First-principles data

compound & symmetry & case & method & result & experimental value \\
\hline
Bi2IrLiO6 & No. 146 & neutral O_i, 30-atom cell & r²SCAN & largest displacement of a host atom 0.986 Å & - \\
Ir6Sc2B & No. 225 & - & PET-OMAD-S (machine-learned potential) & frequency of the lowest Γ-point optical mode (negative values denote imaginary frequencies) 109.6 1/cm & - \\
MnTe2 & Cmcm & - & BEEF-vdW & D(E) averaged from about 0.4 eV below to about 0.4 eV above E_F 0.310 states/eV per atom; largest atomic spin magnetic moment 3.247 Bohr magnetons & MnTe2 (cubic, Pa-3): ordered moment 5 μB (for Mn, 4.2 K) \\
NbTaN(11-20) slab & No. 164 & 9.3 Å film & mBEEF & D(E) averaged from about 0.2 eV below to about 0.2 eV above E_F 0.533 states/eV per atom & - \\